| Crystal | Symmetry | Case | Theory | Remark | E_f [eV] |
|---|---|---|---|---|---|
| Ga3AlAs4 | P1, triclinic | neutral arsenic vacancy defect (site 4 of 4), +1% biaxial strain in the (001) plane (cubic {311}), 32-atom supercell, referenced to the pure elements | PW91 | doubtful: it includes the strain energy of another functional's geometry | 3.07 |
| lautite (CuAsS) | Pnma, orthorhombic | neutral copper-on-sulfur antisite defect, 24-atom supercell, referenced to the pure elements | DFT (PBEsol) | - | 2.72 |
| β-Nb2N | P-31m | neutral N vacancy (site 1 of 2), 27-atom cell, Nb-rich | DFT (PBEsol) | - | 0.52 |
| GaAl3O6 | R3 | neutral Al-on-Ga antisite, 40-atom cell, from the pure elements | SevenNet-l3i5 (machine-learned potential) | - | -2.97 |
| Hf3NbN4 | Pm-3m | neutral N vacancy (next to 6 Hf), 32-atom cell, from the pure elements | PET-MAD-S 1.6 (machine-learned potential) | - | 3.17 |
| TiMoN2 | Pmm2, orthorhombic | neutral titanium vacancy defect, 32-atom supercell, referenced to the pure elements | DFT (PBEsol) | - | 5.34 |
| Nb5Se4 | I4/m, tetragonal | neutral native niobium interstitial, 27-atom supercell, Nb-rich conditions | DFT (PBEsol) | - | 2.69 |
| HfTiN2 | Pmmn, orthorhombic | neutral nitrogen vacancy defect (next to 2 Hf and 4 Ti), 32-atom supercell, referenced to the pure elements | PET-OMat-S (machine-learned potential) | - | 3.26 |
| aluminum monoxycarbide (Al2CO) | P-6m2, hexagonal | neutral carbon vacancy defect, 32-atom supercell, referenced to the pure elements | r²SCAN+rVV10 | doubtful: it includes the strain energy of another functional's geometry | 5.09 |
| Ti3CN2 | Immm | neutral Ti vacancy (site 1 of 2), 30-atom cell, from the pure elements | SevenNet-0 (machine-learned potential) | - | 4.69 |
| Rh2CoNiAl4 | P4/mmm | neutral Al vacancy, 32-atom cell, from the pure elements | DFT (PBEsol) | - | 2.57 |
| YAuO2 | P63/mmc | neutral O vacancy, under -1.5% of biaxial strain in the (0001) plane, 32-atom cell, from the pure elements | r2SCAN meta-GGA | doubtful: it includes the strain energy of another functional's geometry | 4.00 |
| ZnSiAsSb | R3m, rhombohedral | neutral native zinc interstitial, 28-atom supercell, referenced to the pure elements | DFT (PBEsol) | - | 1.30 |
| In2GaAl3N6 | P3m1 | neutral Ga-on-In antisite (site 1 of 2), 36-atom cell, from the pure elements | PBE+D3(BJ) | doubtful: it includes the strain energy of another functional's geometry | -1.64 |
| CuIrAl | Pmmm, orthorhombic | neutral aluminum vacancy defect, 24-atom supercell, referenced to the pure elements | DFT (PBE) | doubtful: it includes the strain energy of another functional's geometry | 3.16 |
| CsNiCl3 | P63/mmc | neutral Cl vacancy, 30-atom cell, from the pure elements | DFT (PBEsol) | - | 1.86 |
| V3Co2NiSi3 | P3m1, trigonal | neutral silicon vacancy defect (next to 1 Co and 3 Ni), 36-atom supercell, referenced to the pure elements | PET-OMat-S (machine-learned potential) | - | 3.75 |
| BaCaTi2O6 | P4mm | neutral Ti vacancy (5-fold site), 30-atom cell, from the pure elements | r²SCAN+rVV10 | doubtful: it includes the strain energy of another functional's geometry | 14.99 |
| trivanadium tetrasulfide (V3S4) | P63/m, hexagonal | neutral sulfur vacancy defect (6-fold site), 28-atom supercell, S-rich conditions | PW91 | doubtful: it includes the strain energy of another functional's geometry | 2.54 |
| In2SbBi | P4mm | neutral F interstitial, 32-atom cell, from the pure elements | PBE+D3(BJ) | - | -2.20 |
| Cd3S2Se | Imm2 | neutral S-on-Se antisite, 30-atom cell, from the pure elements | DFT (PBEsol) | - | -0.12 |
| InGaAs2 | P1, triclinic | neutral arsenic vacancy defect (site 3 of 6), 24-atom supercell, referenced to the pure elements | SCAN | doubtful: it includes the strain energy of another functional's geometry | 2.73 |
| PtNiSi2 | Pm, monoclinic | neutral platinum vacancy defect (site 3 of 3), 24-atom supercell, referenced to the pure elements | r²SCAN+rVV10 | doubtful: it includes the strain energy of another functional's geometry | 2.23 |
| Ti3O | P-31c, trigonal | neutral oxygen vacancy defect (site 2 of 2), 48-atom supercell, Ti-rich conditions | PET-OMAD-S+D3(BJ) (machine-learned potential) | - | 0.11 |
| cubic aluminum phosphide | - | neutral phosphorus vacancy defect, 54-atom supercell, P-rich conditions | revPBE | doubtful: it includes the strain energy of another functional's geometry | 4.03 |
| potassium tetrachloropalladate(II) (K2PdCl4) | P4/mmm, tetragonal | neutral palladium vacancy defect, 28-atom supercell, referenced to the pure elements | r2SCAN meta-GGA | - | 3.98 |
| Hf2Ti3CN4 | R3m, rhombohedral | neutral nitrogen-on-carbon antisite defect, 40-atom supercell, referenced to the pure elements | TPSS | doubtful: it includes the strain energy of another functional's geometry | -1.57 |
| SrHfCu10 | P6/mmm, hexagonal | neutral copper vacancy defect (site 1 of 3), 36-atom supercell, referenced to the pure elements | r2SCAN meta-GGA | - | 1.41 |
| tellurium (Te) | C2, monoclinic | neutral vacancy (site 1 of 2), (11-20) biaxial strain ε = -2%, 24-atom cell, relative to the pure elements | MACE-MPA-0+D3(BJ) (machine-learned potential) | - | 0.60 |
| NbMo | Cmmm, orthorhombic | neutral niobium-on-molybdenum antisite defect, 32-atom supercell, Mo-rich conditions | r2SCAN meta-GGA | - | 0.25 |
| alpha-cristobalite silica | P41212, tetragonal | neutral oxygen vacancy defect, 24-atom supercell, O-rich conditions | DFT-LDA | - | 5.56 |
| Ga3Al3P5As | P3m1, trigonal | neutral phosphorus vacancy defect (site 5 of 5), 36-atom supercell, referenced to the pure elements | DFT (PBEsol) | doubtful | 3.44 |